Computed values

Zr₃Ge₃N₈ (R3) by GLLB-SC => calculated lowest direct band-gap energy E_dir 3.910 eV
lead calcium tin oxide (PbCaSn₂O₆) (P4/mmm) by r²SCAN => calculated lowest direct band-gap energy E_dir 2.368 eV
scandium aluminum nitride (ScAlN₂) (P3m1) by PBE0 => calculated lowest direct band-gap energy E_dir 5.353 eV
zinc-blende aluminum phosphide, under an applied pressure of 1.5 GPa by GW (G₀W₀@PBE) => calculated lowest direct band-gap energy E_dir 4.354 eV [lab value: AlP (F-43m) at ambient pressure: smallest direct gap = 3.56 eV (300 K)]
strontium hafnium zirconium oxide (Sr₂HfZrO₆) (P4/mmm) by HSE06@PBE => calculated lowest direct band-gap energy E_dir 5.377 eV
CO2 (P6222) by HSE06@PBE => calculated lowest direct band-gap energy E_dir 8.581 eV
lead tin iodide (Pb₂SnI₆) (P3̄m1), biaxial ε∥ = +1.5%, (0001) plane by HSE06@PBE => calculated lowest direct band-gap energy E_dir 2.516 eV
H₄InNF₄ (I4/mcm), fixed H₄GaNF₄ cell by PBE0 => calculated lowest direct band-gap energy E_dir 6.984 eV